Computed values

At the r²SCAN level, Y2Pt3Ge in R-3m shows a lightness in the CIE L*a*b* color space of 79, a CIELAB a* of 2, a b* (CIELAB color) of 6 and a metric chroma C*ab of 6.
At the HSE level, Cd2GaSbO6 in R3 shows a theoretical smallest direct gap of 2.74 eV, a theoretical band-gap energy (incl. SOC) of 2.73 eV and a theoretical spin-orbit-corrected direct band-gap energy of 2.73 eV.